Calculated properties

rev-vdW-DF2 predicts that SiBr(CH3)3 adsorbed on Mo(110) has a shortest Br–Mo bond length between adsorbate and surface of 2.79 Å, a length of the longest C-Si bond within the adsorbed species of 1.87 Å and an intramolecular Si–Br bond length of the adsorbed species of 2.40 Å. rev-vdW-DF2 gives SiBr3I adsorbed on Si-terminated Mo3Si(110) a shortest Br–Mo bond length between adsorbate and surface of 2.98 Å, a shortest I–Mo bond length between adsorbate and surface of 2.89 Å, a length of the longest Br-Si bond within the adsorbed species of 2.28 Å and an intramolecular Si–I bond length of the adsorbed species of 2.55 Å.